Calculated properties

When Cl substituting for Co at the Σ9 (221)[1-10] symmetric tilt grain boundary in fluorite CoSi2 (solute coverage 0.79 atoms/nm²) is calculated with DFT-PBEsol (remark: not checked against measurements), the most-stable-site segregation energy, bulk CoSi₂ same-site reference, negative when bound is -0.22 eV.